## FeC₆N₂H₄Br₂ (Pmc2₁, #26)
r²SCAN+rVV10 results
formation energy: -0.1 eV/atom